Computed values

Zr-substituted perovskite SrTiO$_3$ (4 Zr on Ti sites per 8 formula units), Cc structure, single quasi-random supercell, no applied stress, pseudo-cubic axes a, b, c from shortest to longest by DFT-LDA (remark: the same calculation in r2SCAN+rVV10 missed its lab check; the cell is polar, so this may be a frozen ferroelectric's response; omits the quantum motion that keeps real SrTiO3 non-polar) -> soft TO mode frequency for E ∥ a 68 cm⁻¹, soft-mode wavenumber along b 68 cm⁻¹, ω$_{soft}$ (E ∥ c) 68 cm⁻¹, ratio of the soft-mode dielectric strength to the ionic permittivity along a 0.13, relative weight of the soft mode in the phonon part of the permittivity (E ∥ b) 0.26, relative weight of the soft mode in the phonon part of the permittivity (E ∥ c) 0.26
(111) SrTiO$_3$/SrZrO$_3$ perovskite SL, alternating 1 and 3 cation layers, zero stress, space group P21/c, pseudocubic axes with a ≤ b ≤ c by r²SCAN+rVV10 (remark: this method missed its lab check; omits the quantum motion that keeps real SrTiO3 non-polar) -> soft TO mode frequency for E ∥ a 120 cm⁻¹, soft-mode wavenumber along b 194 cm⁻¹, ω$_{soft}$ (E ∥ c) 194 cm⁻¹, ratio of the soft-mode dielectric strength to the ionic permittivity along a 0.28, relative weight of the soft mode in the phonon part of the permittivity (E ∥ b) 0.20, relative weight of the soft mode in the phonon part of the permittivity (E ∥ c) 0.20
perovskite GdScO3, (001) film at -2% biaxial strain, space group P21/m, pseudocubic axes a ≤ b by DFT-LDA (remark: the same calculation in r2SCAN+rVV10 missed its lab check; r2SCAN+rVV10 missed a lab check of how strain shifts anatase's soft mode) -> soft TO mode frequency for E ∥ a 178 cm⁻¹, soft-mode wavenumber along b 78 cm⁻¹, ω$_{soft}$ (E ∥ c) 95 cm⁻¹, ratio of the soft-mode dielectric strength to the ionic permittivity along a 0.21, relative weight of the soft mode in the phonon part of the permittivity (E ∥ b) 0.12, relative weight of the soft mode in the phonon part of the permittivity (E ∥ c) 0.12
Mg-substituted perovskite SrTiO$_3$ (1 Mg on Sr sites per 8 formula units), stress-free, space group Amm2, pseudocubic axes a ≤ b ≤ c by r²SCAN+rVV10 (remark: this method missed its lab check; the cell is polar, so this may be a frozen ferroelectric's response; omits the quantum motion that keeps real SrTiO3 non-polar) -> soft TO mode frequency for E ∥ a 91 cm⁻¹, soft-mode wavenumber along b 160 cm⁻¹, ω$_{soft}$ (E ∥ c) 160 cm⁻¹, ratio of the soft-mode dielectric strength to the ionic permittivity along a 0.33, relative weight of the soft mode in the phonon part of the permittivity (E ∥ b) 0.12, relative weight of the soft mode in the phonon part of the permittivity (E ∥ c) 0.12
rock-salt MgO, (001) film clamped to the lattice of NbN, space group I4/mmm, pseudocubic axes a ≤ b by DFT (PBEsol) (remark: the same calculation in r2SCAN+rVV10 missed its lab check; r2SCAN+rVV10 missed a lab check of how strain shifts anatase's soft mode) -> soft TO mode frequency for E ∥ a 264 cm⁻¹, soft-mode wavenumber along b 264 cm⁻¹, ω$_{soft}$ (E ∥ c) 476 cm⁻¹, ratio of the soft-mode dielectric strength to the ionic permittivity along a 1, relative weight of the soft mode in the phonon part of the permittivity (E ∥ b) 1, relative weight of the soft mode in the phonon part of the permittivity (E ∥ c) 1
defective SrTiO$_3$ in the perovskite structure with 1 O vacancy and 2 Ti-site Ga per 4 f.u., lowest arrangement found, stress-free, space group Amm2, pseudocubic axes a ≤ b ≤ c by DFT-LDA (remark: the same calculation in r2SCAN+rVV10 missed its lab check; its symmetry isn't settled; omits the quantum motion that keeps real SrTiO3 non-polar) -> soft TO mode frequency for E ∥ a 20 cm⁻¹, soft-mode wavenumber along b 98 cm⁻¹, ω$_{soft}$ (E ∥ c) 116 cm⁻¹, ratio of the soft-mode dielectric strength to the ionic permittivity along a 0.17, relative weight of the soft mode in the phonon part of the permittivity (E ∥ b) 0.28, relative weight of the soft mode in the phonon part of the permittivity (E ∥ c) 0.35
perovskite SrTiO3 with 1 In for Ti and 1 Ta for Ti in 8 formula units, lowest arrangement found, stress-free, space group P1, pseudocubic axes a ≤ b ≤ c by DFT (PBEsol) (remark: the same calculation in r2SCAN+rVV10 missed its lab check; functionals give different space groups; the cell is polar, so this may be a frozen ferroelectric's response; omits the quantum motion that keeps real SrTiO3 non-polar) -> soft TO mode frequency for E ∥ a 36 cm⁻¹, soft-mode wavenumber along b 36 cm⁻¹, ω$_{soft}$ (E ∥ c) 139 cm⁻¹, ratio of the soft-mode dielectric strength to the ionic permittivity along a 0.21, relative weight of the soft mode in the phonon part of the permittivity (E ∥ b) 0.19, relative weight of the soft mode in the phonon part of the permittivity (E ∥ c) 0.12
rutile TiO$_2$ supercell (8 formula units) containing 1 interstitial H plus 1 Al substituting for Ti, most stable structure found, P1 symmetry, (110) film epitaxially constrained to RuO$_2$, axes referred to ideal rutile with a ≤ b by DFT (PBEsol) (remark: the same calculation in r2SCAN+rVV10 missed its lab check; the cell is polar, so this may be a frozen ferroelectric's response; r2SCAN+rVV10 missed a lab check of how strain shifts anatase's soft mode; undoped rutile TiO2 comes out much too soft) -> soft TO mode frequency for E ∥ a 54 cm⁻¹, soft-mode wavenumber along b 54 cm⁻¹, ω$_{soft}$ (E ∥ c) 54 cm⁻¹, ratio of the soft-mode dielectric strength to the ionic permittivity along a 0.16, relative weight of the soft mode in the phonon part of the permittivity (E ∥ b) 0.21, relative weight of the soft mode in the phonon part of the permittivity (E ∥ c) 0.26
(111) SrTiO$_3$/CaHfO$_3$ perovskite SL, 1 and 1 cation planes in turn, stress-free, space group Pc, pseudocubic axes a ≤ b ≤ c by r²SCAN+rVV10 (remark: this method missed its lab check; the cell is polar, so this may be a frozen ferroelectric's response; omits the quantum motion that keeps real SrTiO3 non-polar) -> soft TO mode frequency for E ∥ a 147 cm⁻¹, soft-mode wavenumber along b 191 cm⁻¹, ω$_{soft}$ (E ∥ c) 191 cm⁻¹, ratio of the soft-mode dielectric strength to the ionic permittivity along a 0.23, relative weight of the soft mode in the phonon part of the permittivity (E ∥ b) 0.31, relative weight of the soft mode in the phonon part of the permittivity (E ∥ c) 0.31
SrTiO$_3$ (perovskite, 8 f.u.) with 1 Mg-for-Ti and 2 Nb-for-Ti substitutions, most favorable arrangement found, cell and ions relaxed, space group P1, referred to pseudo-cubic axes a ≤ b ≤ c by r²SCAN+rVV10 (remark: this method missed its lab check; the cell is polar, so this may be a frozen ferroelectric's response; its symmetry isn't settled; omits the quantum motion that keeps real SrTiO3 non-polar) -> soft TO mode frequency for E ∥ a 25 cm⁻¹, soft-mode wavenumber along b 58 cm⁻¹, ω$_{soft}$ (E ∥ c) 109 cm⁻¹, ratio of the soft-mode dielectric strength to the ionic permittivity along a 0.69, relative weight of the soft mode in the phonon part of the permittivity (E ∥ b) 0.71, relative weight of the soft mode in the phonon part of the permittivity (E ∥ c) 0.10
anatase cell of 8 TiO$_2$ units with 1 of its titanium atoms replaced by hafnium, (101) film at -2% biaxial strain, space group Cm, the ideal anatase cell's axes by r²SCAN+rVV10 (remark: this method missed its lab check; r2SCAN+rVV10 missed a lab check of how strain shifts anatase's soft mode) -> soft TO mode frequency for E ∥ a 201 cm⁻¹, soft-mode wavenumber along b 138 cm⁻¹, ω$_{soft}$ (E ∥ c) 312 cm⁻¹, ratio of the soft-mode dielectric strength to the ionic permittivity along a 0.20, relative weight of the soft mode in the phonon part of the permittivity (E ∥ b) 0.13, relative weight of the soft mode in the phonon part of the permittivity (E ∥ c) 0.31
rutile TiO$_2$ supercell (16 formula units) containing 1 interstitial H plus 1 N substituting for O, lowest-energy arrangement identified, zero stress, space group Cm (No. 8), axes of the ideal rutile cell with a ≤ b by r²SCAN+rVV10 (remark: this method missed its lab check; the rutile cell can't hold a distortion that may lower it; the cell is polar, so this may be a frozen ferroelectric's response; undoped rutile TiO2 comes out much too soft) -> soft TO mode frequency for E ∥ a 116 cm⁻¹, soft-mode wavenumber along b 109 cm⁻¹, ω$_{soft}$ (E ∥ c) 81 cm⁻¹, ratio of the soft-mode dielectric strength to the ionic permittivity along a 0.21, relative weight of the soft mode in the phonon part of the permittivity (E ∥ b) 0.16, relative weight of the soft mode in the phonon part of the permittivity (E ∥ c) 0.17
perovskite SrHfO3 with 1 Y for Hf and 1 Ta for Hf in 8 formula units, lowest arrangement found, stress-free, space group P-1, pseudocubic axes a ≤ b ≤ c by DFT (PBEsol) (remark: the same calculation in r2SCAN+rVV10 missed its lab check) -> soft TO mode frequency for E ∥ a 122 cm⁻¹, soft-mode wavenumber along b 134 cm⁻¹, ω$_{soft}$ (E ∥ c) 205 cm⁻¹, ratio of the soft-mode dielectric strength to the ionic permittivity along a 0.14, relative weight of the soft mode in the phonon part of the permittivity (E ∥ b) 0.10, relative weight of the soft mode in the phonon part of the permittivity (E ∥ c) 0.10
perovskite CaTiO3 with 1 Hf for Ti in 8 formula units, stress-free, space group P1, pseudocubic axes a ≤ b ≤ c by DFT (PBEsol) (remark: the same calculation in r2SCAN+rVV10 missed its lab check; functionals disagree on how polar it is; the cell is polar, so this may be a frozen ferroelectric's response) -> soft TO mode frequency for E ∥ a 79 cm⁻¹, soft-mode wavenumber along b 83 cm⁻¹, ω$_{soft}$ (E ∥ c) 79 cm⁻¹, ratio of the soft-mode dielectric strength to the ionic permittivity along a 0.12, relative weight of the soft mode in the phonon part of the permittivity (E ∥ b) 0.33, relative weight of the soft mode in the phonon part of the permittivity (E ∥ c) 0.35
TiO$_2$ (anatase, 8 f.u.) with 4 of the Ti sites occupied by In and 2 of the O sites vacant, lowest in energy of the arrangements tried, relaxed to σ$_{ij}$ = 0, C2/m space group, indexed on the ideal anatase cell with a ≤ b by DFT (PBEsol) (remark: the same calculation in r2SCAN+rVV10 missed its lab check; the anatase cell is partly reconstructed) -> soft TO mode frequency for E ∥ a 140 cm⁻¹, soft-mode wavenumber along b 240 cm⁻¹, ω$_{soft}$ (E ∥ c) 142 cm⁻¹, ratio of the soft-mode dielectric strength to the ionic permittivity along a 0.16, relative weight of the soft mode in the phonon part of the permittivity (E ∥ b) 0.35, relative weight of the soft mode in the phonon part of the permittivity (E ∥ c) 0.14
rutile TiO$_2$ supercell (8 formula units) containing 1 interstitial H plus 1 Al substituting for Ti, (001) film at a biaxial strain of +2%, lowest-energy atomic arrangement found, space group P1, ideal rutile basis with a ≤ b by DFT (PBEsol) (remark: the same calculation in r2SCAN+rVV10 missed its lab check; the cell is polar, so this may be a frozen ferroelectric's response; r2SCAN+rVV10 missed a lab check of how strain shifts anatase's soft mode; undoped rutile TiO2 comes out much too soft) -> soft TO mode frequency for E ∥ a 161 cm⁻¹, soft-mode wavenumber along b 111 cm⁻¹, ω$_{soft}$ (E ∥ c) 90 cm⁻¹, ratio of the soft-mode dielectric strength to the ionic permittivity along a 0.41, relative weight of the soft mode in the phonon part of the permittivity (E ∥ b) 0.13, relative weight of the soft mode in the phonon part of the permittivity (E ∥ c) 0.48